{"compound": "PbBe2P2O8", "space_group": "#14", "method": "r²SCAN shifted to the HSE06 gap + SOC", "E_onset (direct absorption, α = 1/μm) [eV]": 5.64, "calculated E_onset − E_g [eV]": 0.08, "E_onset (direct absorption, α = 10/μm) [eV]": 5.74, "α_dir(589 nm) [per μm]": 0.00, "photovoltaic efficiency limit of a 0.5 μm film from direct optical transitions [%]": 0.0}
{"compound": "SnMg2Y", "space_group": "#123", "method": "r2SCAN", "abs. cross section per particle volume (small sphere in water, 400–700 nm) [μm²/μm³]": 15, "abs. cross section per particle volume (small sphere in water, 700–1350 nm) [μm²/μm³]": 6.5}
{"compound": "BNH2F2", "space_group": "#36", "method": "HSE06", "calculated smallest valence-to-conduction band separation at the same k-point [eV]": 9.93, "calculated electronic band gap E_g with SOC included [eV]": 9.93}
{"compound": "CrTl3Se4", "space_group": "#217", "method": "r²SCAN+rVV10", "log-log slope of magnetic moment versus volume": -0.12, "bulk modulus [GPa]": 29.4}
{"compound": "C5H5AlBr3N", "space_group": "#14", "method": "r²SCAN+rVV10 shifted to the HSE06 gap", "long-wavelength refractive index": 1.72, "ε_inf": 2.97, "refractive index at 589 nm": 1.76, "long-wavelength birefringence": 0.173, "optical birefringence at 589 nm": 0.191, "Abbe number V_d": 31}
{"compound": "Ga3Rh2Ca3", "space_group": "#62", "method": "r2SCAN", "average volume per atom [Å^3/atom]": 22}
{"compound": "C11H12N2O2", "space_group": "#4", "method": "r²SCAN+rVV10", "calculated bandgap [eV]": 3.9}
{"compound": "UCeLiSe4", "space_group": "#74", "method": "r²SCAN+rVV10", "principal component of the electric field gradient at the lithium site [×10²¹ V/m²]": -0.011, "(V_xx − V_yy)/V_zz at the Li site": 0.47, "Li NQCC (absolute value) [MHz]": 0.010, "highest Li NQR frequency [MHz]": 0.005}
{"compound": "NiCaSi2", "space_group": "#194", "method": "r2SCAN", "wavelength of the dip in reflectivity [nm]": 460, "reflectance at the dip minimum [%]": 36}
{"compound": "BiLa5Sb4", "space_group": "#166", "method": "r²SCAN+rVV10", "La 5d contribution to N(E_F) in states per eV per La atom": 0.065, "La 4f contribution to N(E_F) in states per eV per La atom": 0.018, "Bi 6s contribution to N(E_F) in states per eV per Bi atom": 0.00, "Bi 6p contribution to N(E_F) in states per eV per Bi atom": 0.086, "Sb 5s contribution to N(E_F) in states per eV per Sb atom": 0.00, "Sb 5p contribution to N(E_F) in states per eV per Sb atom": 0.059}
{"compound": "Hf2MnTl2S6", "space_group": "#12", "method": "r²SCAN shifted to the HSE06 gap", "calculated E_onset − E_g [eV]": 0.29, "E_onset (direct absorption, α = 10/μm) [eV]": 2.74, "α_dir(589 nm) [per μm]": 0.00, "photovoltaic efficiency limit of a 0.5 μm film from direct optical transitions [%]": 13.7}
{"compound": "NaNpGeO5", "space_group": "C2/c", "method": "r²SCAN+U", "ΔE_hull [meV per atom]": 50, "mass density [g/cm³]": 5.88}
{"compound": "AlFe3Ti2", "space_group": "#123", "method": "r2SCAN", "Ti–Fe nearest-neighbor distance [Å]": 2.49, "Fe–Al nearest-neighbor distance [Å]": 2.51}
{"compound": "Mg2PbCl6", "space_group": "#162", "method": "r²SCAN+rVV10", "number of electrons in occupied 6s states per Pb atom": 2.0, "DOS-weighted average of E − E_VBM over occupied Pb 6s states [eV]": -5.77, "number of electrons in occupied 6p states per Pb atom": 1.2, "number of electrons in occupied 3p states per Cl atom": 5.7, "DOS-weighted average of E − E_VBM over occupied Cl 3p states [eV]": -1.84}
{"compound": "FeNb4Si3", "space_group": "#140", "method": "r2SCAN", "resistivity–mean free path product along the worst axis [×10⁻¹⁶ Ω m²]": 36.3, "spin polarization of the current [%]": 19}
{"compound": "AlEr2Si2", "space_group": "#71", "method": "r2SCAN", "plasma frequency [eV]": 4.17, "RMS Fermi velocity [×10⁵ m/s]": 5.34, "resistivity–mean free path product (ρλ) [×10⁻¹⁶ Ω m²]": 16.9, "lowest free-carrier plasma energy [eV]": 3.23, "maximum Drude plasma frequency [eV]": 5.26, "ρλ along the most favorable axis [×10⁻¹⁶ Ω m²]": 11.3}
{"compound": "C4H3CuI2N2", "space_group": "#14", "method": "r²SCAN+rVV10", "average electron effective mass [m0]": 3.50}
{"compound": "Cu4Pd8Y", "space_group": "#139", "method": "r2SCAN", "ΔE_f [eV per atom]": -0.3}
{"compound": "SrGa2Al2", "space_group": "I4/mmm", "method": "r2SCAN", "principal component of the electric field gradient at the strontium site [×10²¹ V/m²]": 1.36, "(V_xx − V_yy)/V_zz at the Sr site": 0.00, "Sr NQCC (absolute value) [MHz]": 10.0, "highest Sr NQR frequency [MHz]": 1.67, "principal component of the electric field gradient at the gallium site [×10²¹ V/m²]": -6.77, "(V_xx − V_yy)/V_zz at the Ga site": 0.00}
{"compound": "Sn4Am3BiO14", "space_group": "#166", "method": "HSE06", "calculated bandgap [eV]": 3.0}
{"compound": "VTe4O12", "space_group": "#1", "method": "r2SCAN", "ΔE_hull [meV per atom]": 120, "atomisation energy per atom [eV per atom]": 4.01, "mass density [g/cm³]": 5.43, "ΔH_f (incl. SOC) [eV per atom]": -1.181}
{"compound": "Ga3CuCa2Ge4", "space_group": "#115", "method": "r2SCAN", "ΔE_f [eV per atom]": -0.3}
{"compound": "InYTeSe", "space_group": "#160", "method": "r²SCAN+rVV10", "effective mass of electrons in the (001) plane [m0]": 0.82, "effective electron mass in the c direction [m0]": 0.54}
{"compound": "Ba3PtAu2", "space_group": "Cmmm", "method": "r2SCAN", "mean Ba Bader volume [Å³]": 26.2, "mean Pt Bader volume [Å³]": 34.1, "mean Au Bader volume [Å³]": 34.5}
{"compound": "Cu3Ca4Sb8", "space_group": "#115", "method": "r²SCAN+rVV10", "ΔE_f [eV per atom]": -0.6}
{"compound": "ErTi2Ga4", "space_group": "I4/mmm", "method": "r2SCAN", "nearest-neighbour spacing d(Ga–Ga) [Å]": 2.59, "nearest-neighbour spacing d(Ti–Ti) [Å]": 2.76, "Er–Ga nearest-neighbor distance [Å]": 2.87}
{"compound": "Zn2HgSrF8", "space_group": "#82", "method": "r²SCAN + SOC", "electronic band gap at the r2SCAN+SOC level [eV]": 3.44}
{"compound": "Y2NiAg3", "space_group": "Pmm2", "method": "r2SCAN", "remark": "elastically unstable", "mass density [g/cm³]": 7.41}
{"compound": "Sc2SbN", "space_group": "#129", "method": "r2SCAN", "interband part of Im ε(ω) at a photon energy of 3 eV": 12, "interband part of Im ε(ω) at a photon energy of 5 eV": 8.4}
{"compound": "Nb6TaGe", "space_group": "#166", "method": "r2SCAN", "reflectivity (450 nm) [%]": 49, "reflectivity (550 nm) [%]": 56, "reflectivity (633 nm) [%]": 64, "reflectivity (650 nm) [%]": 65}
{"compound": "Cr2P5O15", "space_group": "P2/c", "method": "r²SCAN+U", "magnetization M [μB/atom]": 0.3}
{"compound": "C15H14N2", "space_group": "#43", "method": "r²SCAN+rVV10 shifted to the HSE06 gap", "calculated E_onset − E_g [eV]": 0.06, "E_onset (direct absorption, α = 10/μm) [eV]": 3.03, "α_dir(589 nm) [per μm]": 0.00, "photovoltaic efficiency limit of a 0.5 μm film from direct optical transitions [%]": 3.3}